Simulation summary

compound	symmetry	system	method	result
sulvanite-type Cu$_3$VSe$_4$	-	-	DFT-r2SCAN	heat of formation -0.58 eV/atom
Rb$_3$LuF$_6$	C2/c, #15	-	DFT-r2SCAN	average volume per atom 20.4 A^3/atom
SrCaIBr$_3$	P2$_1$, #4	-	DFT-HSE06	calculated band-gap energy 4.97 eV
HfAl$_5$	P4/mmm, #123	-	DFT-r2SCAN	density 5.22 g/cc; atomisation energy per atom 4.31 eV/atom; total density of states (TDOS) at E$_F$ 0.398 per eV per atom
Rb$_2$W$_2$O$_7$	P2$_1$/c, #14	-	DFT-HSE06	calculated minimum direct energy gap 4.50 eV
CuZr$_3$Te$_6$	P31m, #157	NM calculation	DFT-r2SCAN	heat of formation -0.91 eV/atom
BaHfV$_2$O$_8$	C2/m, #12	-	DFT-r2SCAN	density 4.62 g/cc; energy relative to competing phases -11 meV atom⁻¹; atomisation energy per atom 6.47 eV/atom
Pd$_2$AgH$_2$	I4/mmm, #139	-	a learned potential, on a structure that the potential relaxed and DFT didn't	volume of the MLFF-optimized structure without DFT optimization 10.04 A^3/atom; MLIP formation energy (MLIP-relaxed structure, no DFT relaxation) -0.067 eV/atom; energy relative to competing phases from a machine-learning potential, on a geometry optimized with the potential but not with DFT 10 meV atom⁻¹
K$_3$Cd$_2$In$_2$As$_4$	I$\bar{4}$m2, #119	-	DFT-r2SCAN	heat of formation -0.45 eV/atom
CaNiCu$_2$Zn$_2$	Amm2, #38	pair: Cu Zn	PET-OMATPES, in a cluster expansion on structures that the potential relaxed and DFT didn't	ordering energy from an MLIP-based cluster expansion 14 meV atom⁻¹
LaHg$_2$	P6/mmm, #191	-	DFT-r2SCAN	heat of formation -0.58 eV/atom
Li$_3$VSe$_4$	P$\bar{4}$3m, #215	-	DFT-r2SCAN	net spin moment 0.00 μB per atom